compound  symmetry  system  method  result
vanadium ruthenium copper germanide (V₃Ru₅CuGe)  Cm  -  r²SCAN  shear modulus 112 GPa; Young's modulus 294 GPa
MgB12C2  Imma  temperature: 300  Boltzmann equation in PET-MAD, on a structure that the potential relaxed and DFT didn't  share of the lattice thermal conductivity that is tunnelling between modes at 300 K by the Boltzmann equation in a learned potential 2.01 %; share of the heat-carrying phonons' scattering that is by four-phonon collisions at 300 K by the Boltzmann equation in a learned potential 7.2 %; free path beyond which half of the heat is carried at 300 K by the Boltzmann equation in a learned potential 103.9 nm; lattice thermal conductivity along a at 300 K by the Boltzmann equation in a learned potential 36.82 W/(m K); lattice thermal conductivity along b at 300 K by the Boltzmann equation in a learned potential 23.36 W/(m K); lattice thermal conductivity along c at 300 K by the Boltzmann equation in a learned potential 31.60 W/(m K)